Sb2Se2Te in C2/m, #12
functional: r2SCAN+D3(BJ)
a-axis lattice constant: 7.128 angstrom
lattice parameter b: 4.110 angstrom
cell length c: 10.13 angstrom
ρ: 6.090 g/cm^3
average nearest-neighbor distance: 2.872 angstrom
average distance d_avg from Te to the 6 nearest atoms: 3.142 angstrom

Cd2Hg2ZnS5 in I-4m2, -1% biaxial strain in the (001) plane
functional: hybrid DFT (HSE06)
a-axis lattice constant: 4.052 angstrom
cell length c: 29.60 angstrom
ρ: 5.819 g/cm^3
average nearest-neighbor distance: 2.492 angstrom
shortest S–neighbor distance in the first coordination shell: 2.381 angstrom
maximum distance from S to its first-shell neighbors: 2.552 angstrom

strontium silver oxide SrAgO2 in P4/mmm, #123
functional: DFT (r2SCAN)
a-axis lattice constant: 4.202 angstrom
cell length c: 3.366 angstrom
ρ: 6.357 g/cm^3
average nearest-neighbor distance: 2.249 angstrom

intermetallic PdNi2Al in P4/mmm, #123
functional: DFT (r2SCAN)
a-axis lattice constant: 3.621 angstrom
cell length c: 3.722 angstrom
ρ: 8.530 g/cm^3
average nearest-neighbor distance: 2.561 angstrom
shortest Al–neighbor distance in the first coordination shell: 2.561 angstrom
maximum distance from Al to its first-shell neighbors: 2.597 angstrom